DFT results

Calculations on Ca_Y-Si_Y in C-type yttrium oxide (charge -1, spin 1/2, on the Y site with 6 O at a mean 2.28 Å and the Y site with 6 O at a mean 2.28 Å, about C1 symmetry, nucleus: Ca with 6 O at 2.27 to 2.71 Å, part of the defect, 6.62 Å from the atom with the most spin) with PBEsol on HSE06 geometries (remark: this charge is never the stable one; the isotropic part lacks core polarization) yield an isotropic hyperfine coupling constant a_iso of ⁴³Ca of -1.22 MHz and an anisotropic ⁴³Ca hyperfine constant b (A∥ = a + 2b) of -0.01 MHz.